First-principles data

[r2SCAN with semicore states] amorphous In-Ga-Zn-O (In:Ga:Zn = 2:3:1), O atom (bonded to 2 In, 1 Ga and 1 Zn at 1.87 to 2.24 Å), pristine, quenched model 7 (remark: such values missed their lab check; a learned potential made the glass): quadrupole coupling C_Q of ¹⁷O = 4.06 MHz
[DD-r2SCAN] wurtzite gallium(III) nitride (#186), (Li_{i}–Fe_{Ga}) defect complex, ground-state configuration in each charge state (remark: not checked against measurements): lowest principal value of the elastic dipole (positive if it expands the crystal) (charge 0) = 8.2 eV, middle principal value of the elastic dipole (positive if it expands the crystal) (charge 0) = 9.6 eV, highest principal value of the elastic dipole (positive if it expands the crystal) (charge 0) = 10.3 eV
[HSE06 ΔSCF on r2SCAN geometries] alpha-aluminum oxide, (Si_{Al}–La_{Al}) defect complex, charge +1, atom: O with 1 Si at 1.81 Å and 3 Al at 1.89 to 2.07 Å, 1.8 Å from the defect (remark: such values missed their lab check): core-level O 1s binding-energy shift (relative to the perfect crystal) = 0.59 eV
[r2SCAN+rVV10] amorphous InGaZnO4 with 6.9 OH/nm², band of the symmetric Si-H stretch of SiH2 bonded to two O (one mode per cell) at the reacting site after the step O-SiH3* + H2O → O-SiH2(OH)* + H2 (earlier: SiH3(NiPr2) binds at O-H and loses NiPr2 as HNiPr2), 1.2 nm² supercell (remark: such values missed their lab check in r2SCAN+rVV10; one small patch, and a learned potential made the glass; the product may have lower forms): harmonic wavenumber = 2157 cm-1, anharmonic wavenumber (Morse estimate) = 2078 cm-1, harmonic wavenumber with D in place of H = 1547 cm-1
[HSE] interstitial O near the interface of orthorhombic Hf0.5Zr0.5O2(100) on amorphous SiO2, 0.4 Å into the orthorhombic Hf0.5Zr0.5O2 from interface 2, bonded to 1 Hf + 1 Si + 1 Zr at charge +2, bonded to 1 Hf + 1 Si + 1 Zr at charge -2 (remark: one site in one model; a metastable level; the defect moves or rebonds away from this site; this method missed its lab check): transition level above valence band of amorphous SiO2 (-1/-2) = 1.92 eV, transition level below conduction band of amorphous SiO2 (-1/-2) = 5.55 eV
[r2SCAN molecular dynamics] α-quartz SiO2(0001) with 9.7 geminal silanols per nm², after adding 2.8 HF per nm², one impact of a neutral 25 eV Ar atom, incident along the normal, on a line that passes 1.49 Å from H 2.4 Å above the top and 1.65 Å from O 1.6 Å above the top, slab at 0 K (remark: the total energy wasn't well conserved; one trajectory, not a mean): greatest recoil energy of any of the slab's Si atoms = 2.28 eV, greatest recoil energy of any of the slab's O atoms = 8.41 eV, greatest recoil energy of any of the slab's H atoms = 0.44 eV, greatest recoil energy of any of the slab's F atoms = 0.17 eV
[r2SCAN+rVV10] a-Si3N4 with 4.3 NH2 sites/nm² and 4.3 NH sites/nm², band of the symmetric Si-C stretch of CH3 bonded to Si (one mode per cell) at the reacting site after the step N-H* + SiMe3(NMe2) → N-SiMe3* + HNMe2, 1.2 nm² supercell (remark: one small patch, and a learned potential made the glass; the product may have lower forms): mean length of the stretching bonds = 1.873 Å, Cartesian force constant between the bond's two atoms (along the bond) = 14.3 eV/Å²
[r2SCAN+rVV10] Bi_4/Ge(100)-p(2×2), clean, asymmetric dimers, most stable 3D or vertical isomer: shortest Bi-Bi distance within the cluster = 3.00 Å, shortest distance to a surface Ge atom = 2.72 Å, net Bader charge on the cluster = 0.29 e, net Hirshfeld spin moment on the cluster = 0.0 μB, adhesion energy against the free cluster frozen in this shape (positive if bound) = 5.84 eV
[PBEsol on HSE06 geometries] zinc-blende InP (F-43m), O on P's site next to a vacancy of In, charge -1, spin 1/2, about Cs symmetry, nucleus: In with 4 P at 2.55 to 2.57 Å, 2.55 Å from the atom with the most spin: net spin on the atom (in its Voronoi cell) = 0.004 electrons
[r²SCAN] polar orthorhombic (Pca21) Hf0.5Zr0.5O2 with Ba on 3.12% of the cation sites and Ta on 6.25% of the cation sites, stress-free, one quasi-random Zr15Hf14Ta2BaO64 cell (remark: not checked against measurements): mean optical permittivity = 4.92
[r²SCAN] amorphous In-Ga oxide (In:Ga = 1:2), Ga atom (bonded to 5 O; 3.87 Å from the defect) at an O vacancy holding one H (charge +1; as H on metal; the missing O was bonded to 3 Ga; nearest metals Ga at 1.6 Å, Ga at 2.8 Å, Ga at 2.9 Å, In at 3.1 Å and Ga at 3.5 Å) (remark: such values missed their lab check; a learned potential made the glass): quadrupole coupling C_Q of ⁷¹Ga = 11.9 MHz, field-gradient asymmetry η = 0.23
[transition-state theory on PBEsol with r2SCAN+rVV10's prefactor] lone Co adatom at a square-microfaceted A step on Mg(0001) (remark: the same calculation in r2SCAN+rVV10 missed its lab check on barriers; the adatom is metastable, as it's lower once it enters or rearranges the surface; the prefactor is assumed, and may be tenfold off; only a scale, as the barrier is under 3 kT): rate per path of descending the step by exchange (25 °C) = 1.2e+11 s⁻¹, rate per path of descending the step by exchange (100 °C) = 2e+11 s⁻¹, rate per path of descending the step by exchange (250 °C) = 3.7e+11 s⁻¹, rate per path of descending the step by exchange (400 °C) = 5.2e+11 s⁻¹
[r2SCAN on HSE06 geometries] 4H-SiC (P63mc), O on C's site next to S on C's site, 4H polytype, charge +1, spin 1/2, on the hexagonal site of C and the hexagonal site of C, about C1 symmetry, nucleus: Si with 1 O at 1.81 Å and 3 C at 1.84 to 1.87 Å, with the most spin (remark: probably depends on the cell's size; sensitive to the k-mesh): net spin on the atom (in its Voronoi cell) = 0.107 electrons
[BEEF-vdW on rev-vdW-DF2 geometries] bare monoclinic ZrO2(001), ordered monolayer of the alcohol C4H10O (R-OH → RO* + H*, R = butyl, H* on a surface anion) (remark: not checked against measurements; the surface may rebuild to a lower form; a small difference, which magnifies errors): reaction energy per added molecule (on going from 2.48 to 3.73 per nm², negative if favourable) = -1.2 eV
[ωB97M-V//ωB97X-D3(BJ)] protolysis reaction Al(CH3)3(g) + CH3C(O)OH(g) → Al(CH3C(O)O)(CH3)2(g) + CH4(g): reaction enthalpy at 298 K = -221.8 kJ/mol, Gibbs energy of reaction at 100 °C and 1 bar = -204.1 kJ/mol, Gibbs energy of reaction at 200 °C and 1 bar = -199.5 kJ/mol, Gibbs energy of reaction at 300 °C and 1 bar = -195.0 kJ/mol, Gibbs energy of reaction at 400 °C and 1 bar = -190.3 kJ/mol
[harmonic transition-state theory on r2SCAN+rVV10//rev-vdW-DF2] adsorbed Al(CH3)2Cl splitting into adsorbed Al(CH3)Cl and adsorbed CH3 on the Al-terminated (110) facet of Al3Ta, precovered with 8.6 CH3O nm⁻², 1.4 nm² surface supercell (remark: the same calculation in rev-vdW-DF2 missed its lab check on clean surfaces' barriers; an adsorbed state may be short-lived; the layer has a lower arrangement that the search missed; the surface itself rearranges; the layer rearranges into a higher form than its reference, and a lower one may exist; may be too fast, as any rise to the separated fragments isn't counted): log10 of the forward rate constant in s⁻¹ (200 °C) = -8.7, log10 of the forward rate constant in s⁻¹ (300 °C) = -5.4, log10 of the forward rate constant in s⁻¹ (400 °C) = -3.1
[HSE] ferroelectric orthorhombic hafnia, Sc_{Hf}, total magnetic moment 2 μB for q = +1 and 1 μB for q = 0 (remark: the same atoms are lower as another defect; the host itself traps this carrier about as well): transition level above valence band (+1/0) = 0.52 eV, transition level below conduction band (+1/0) = 5.57 eV
[LDA + Kubo-Greenwood on PBEsol geometries] copper (#225), random distribution of Zr on the Cu sublattice, concentration of 12.0 per 100 host sites, no thermal vibrations, isotropic average: residual resistivity = 113 μΩ cm, residual resistivity per defect concentration = 9.4 μΩ cm per % of sites
[GGA-PBEsol] Al3Lu (#221), one added atom of chlorine, in an Al site, the original Al pushed off it (remark: not checked against measurements; a host atom left its site as it relaxed; may not be converged with the cell's size): formation energy relative to that of Cl's most stable site (extreme Al-rich limit, where a native defect costs no energy) = 1.74 eV, formation energy relative to that of Cl's most stable site (extreme Lu-rich limit, where a native defect costs no energy) = 1.93 eV, formation energy relative to that of Cl's most stable site (chemical potentials midway between their two extremes) = 1.47 eV
[a collision-limit estimate on PBE0-D3(BJ)] gas-phase reaction MgCp(CF3) → MgCp + CF3 (remark: not checked against measurements): log10 of an upper bound on the high-pressure rate constant in s⁻¹ (200 °C) = -11.3, log10 of an upper bound on the high-pressure rate constant in s⁻¹ (300 °C) = -6.1, log10 of an upper bound on the high-pressure rate constant in s⁻¹ (400 °C) = -2.5
[ωB97X-D3(BJ)] reactant complex of the gas-phase ligand exchange Ti(CH3)2Cp2 + AlCl3 → Ti(CH3)Cp2Cl + Al(CH3)Cl2, in the singlet electronic state: Ti-C distance (bond that the reaction breaks) = 2.21 Å, Ti-C Mayer bond order (bond that the reaction breaks) = 0.81, Al-Cl distance (bond that the reaction breaks) = 2.13 Å, Al-Cl Mayer bond order (bond that the reaction breaks) = 1.10, Ti-Cl distance (bond that the reaction forms) = 4.99 Å, Ti-Cl Mayer bond order (bond that the reaction forms) = 0.00
[ωB97M-V/C-PCM//B3LYP-D4 with no outer waters] substitution step from [Hf(C6H4O2)(OH)2(H2O)2] + C6H6O2 to [Hf(C6H4O2)2(H2O)3] + H2O in water, ligand, in any protonation state: catecholate (remark: not checked against measurements, and ωB97M-V/SMD's mean absolute error on binding constants is 9.3 log units): log10 of the equilibrium constant at 25 °C = 2.5
[RPBE on r2SCAN geometries] Sb at an Cu site in a-Cu50Ta50, arithmetic mean over sites (remark: not checked against measurements; a learned potential made the glass; only 2 sites gave a value): substitution energy (against bulk Sb and bulk Cu) = 0.30 eV
[binary-encounter-Bethe (BEB) theory on G0W0 levels//ωB97X-D3(BJ)] gaseous GeF2Cl2, name: dichlorodifluorogermane (remark: this method missed its lab check): peak total electron-impact ionization cross section = 10.8 Å²